Relaxed structures from a DFT study of N on O's site next to N on O's site in ZrSiO4 (I41/amd)

They can include metastable forms, forms that only their symmetry keeps from distorting, and reference structures, such as a clean host or a free molecule. Many lattices were held, and may come from another functional. Learned potentials proposed many of the starting structures, and made any amorphous part.

A supercell with the defect (2 N, 118 O, 30 Si and 30 Zr atoms, charge +1, net moment 1 μB), relaxed in HSE06:
180
Lattice="-9.9342 3.3114 -8.982 3.3114 9.9342 8.982 9.9342 -3.3114 -8.982" pbc="T T T"
N 0.475 -0.044 -16.166
Si 0.099 1.587 -15.569
O -1.191 1.622 -14.607
O 1.267 1.815 -14.494
Zr -3.304 1.651 -14.215
O 3.309 -0.421 -13.813
O -0.031 3.771 -13.103
Zr 0.007 1.696 -12.639
O -4.528 1.661 -12.304
O -2.096 1.683 -12.291
O 2.111 1.638 -12.25
O 2.092 4.947 -11.646
Zr 6.601 -1.662 -11.241
Si 3.341 1.637 -11.205
Si -3.316 1.665 -11.222
Zr -0.004 4.988 -11.221
O 0.006 0.45 -10.765
O -6.62 2.867 -10.81
O 0.01 2.888 -10.773
O 3.308 7.043 -10.203
O 3.353 0.425 -10.126
O -3.316 2.878 -10.138
O 3.341 2.857 -10.132
Si 6.639 1.643 -9.727
Si 0.013 1.667 -9.699
Zr 3.318 4.922 -9.746
Zr -3.309 4.973 -9.731
O 5.431 -1.66 -9.32
O 7.882 -1.72 -9.312
O -5.41 4.983 -9.324
O -1.212 4.976 -9.315
O 1.228 4.99 -9.308
O 5.404 4.957 -9.315
O 1.195 8.28 -8.67
O 5.429 1.648 -8.64
O -1.209 1.668 -8.633
O 1.234 1.659 -8.633
Zr 3.268 8.134 -8.327
Si 6.653 -1.67 -8.24
Zr 3.329 1.633 -8.218
Zr -3.299 1.659 -8.236
Si -6.627 4.976 -8.246
Si 0.004 4.972 -8.236
O 3.321 -0.452 -7.808
O 3.305 3.722 -7.812
O -3.312 3.753 -7.815
O 3.349 6.142 -7.808
O -3.31 6.186 -7.82
O 6.652 -0.452 -7.16
O 6.631 3.749 -7.154
O -6.608 3.767 -7.16
O 0.01 3.755 -7.163
O -6.634 6.192 -7.168
O -0.012 6.186 -7.156
O 6.597 6.191 -7.155
Zr 6.625 1.644 -6.736
Zr 0.008 1.661 -6.74
Si 3.314 4.925 -6.729
Si -3.304 4.971 -6.74
Zr -0.052 8.272 -6.735
N 4.304 8.855 -6.467
O 2.102 1.647 -6.309
O 4.537 1.646 -6.313
O 8.733 1.605 -6.334
O -4.537 1.659 -6.325
O -2.101 1.659 -6.321
O 1.98 8.189 -6.276
O -4.545 8.275 -6.32
O -2.121 8.278 -6.32
O 4.531 4.939 -5.658
O -4.516 4.98 -5.657
O -2.089 4.964 -5.659
O 2.097 4.968 -5.656
O 8.712 4.978 -5.667
Si 9.932 1.644 -5.233
Si -3.316 1.662 -5.245
Si 3.319 1.655 -5.234
Zr -6.584 4.987 -5.21
Zr -0.003 4.979 -5.247
Zr 6.619 4.968 -5.246
Si -3.332 8.274 -5.236
Si 3.17 8.383 -5.2
O 6.521 7.102 -4.869
O -0.004 0.445 -4.839
O 6.631 0.438 -4.825
O 0.002 2.886 -4.843
O 6.639 2.871 -4.827
O -6.601 7.07 -4.819
O -0.061 7.054 -4.806
O -0.017 9.496 -4.807
O 3.32 0.44 -4.154
O -3.323 2.875 -4.165
O 3.321 2.878 -4.162
O 9.938 2.883 -4.183
O -3.316 7.058 -4.157
O 3.393 7.111 -4.224
O -3.328 9.491 -4.16
O 3.17 9.546 -4.079
Si -0.002 1.668 -3.78
Zr 3.316 4.978 -3.754
Zr 9.929 4.974 -3.755
Si 6.592 8.294 -3.755
Si 6.631 1.656 -3.746
Zr -3.295 4.967 -3.74
Si -6.624 8.284 -3.741
Si -0.021 8.274 -3.735
O -5.386 4.962 -3.313
O -1.212 4.955 -3.316
O 1.222 4.987 -3.324
O 5.401 4.972 -3.332
O 7.828 4.993 -3.34
O -1.216 1.677 -2.695
O 1.215 1.673 -2.697
O 5.411 1.655 -2.67
O 7.84 1.664 -2.659
O 1.205 8.244 -2.664
O -5.409 8.27 -2.66
O 5.391 8.318 -2.66
O 7.823 8.258 -2.688
O -1.226 8.286 -2.646
Zr 3.333 1.651 -2.256
Si 6.616 4.973 -2.253
Si 0.007 4.987 -2.246
Zr -3.314 8.271 -2.241
Zr 3.305 8.294 -2.224
O -3.296 3.734 -1.819
O 3.299 3.752 -1.835
O 9.919 3.76 -1.842
O -3.295 6.173 -1.819
O 3.304 6.189 -1.848
O 9.917 6.188 -1.841
O -3.298 10.366 -1.839
O 0.012 3.762 -1.16
O 6.617 3.755 -1.178
O 6.609 6.189 -1.174
O 0.007 10.378 -1.165
O -0.006 6.182 -1.148
Zr 0.014 1.698 -0.868
Si 3.3 4.972 -0.762
Si 9.908 4.975 -0.761
Si -3.305 11.577 -0.758
Zr -0.006 8.283 -0.749
Zr 6.627 8.271 -0.744
O 2.086 1.614 -0.348
O -2.095 8.283 -0.321
O 2.094 8.275 -0.329
O 4.529 8.272 -0.325
O -2.072 4.939 0.33
O 2.08 4.961 0.32
O 4.513 4.977 0.32
O 8.695 4.972 0.318
O -4.518 11.532 0.32
O -2.091 11.596 0.33
Zr 6.604 4.967 0.741
Zr 0.004 4.966 0.762
Si -3.316 8.279 0.751
Si 3.311 8.276 0.752
O 0.03 2.567 1.12
O 0 7.038 1.177
O 6.626 7.054 1.165
O 0.002 9.485 1.16
O 3.301 7.057 1.828
O 9.954 7.053 1.829
O 3.313 9.494 1.826
Zr 3.312 4.965 2.242
Si 0 8.272 2.243
Zr -3.282 11.616 2.211
Si 6.629 8.266 2.251
O 1.206 4.911 2.655
O 1.215 8.278 3.321
O 5.409 8.269 3.326
O 7.848 8.269 3.326
Zr 3.312 8.282 3.736
O 3.295 6.192 4.168
O -0.009 10.378 4.812
Zr 6.628 8.273 5.239
O 2.088 8.316 5.657
O 4.527 8.314 5.66
Si 3.307 8.305 6.727
O 3.304 9.507 7.851
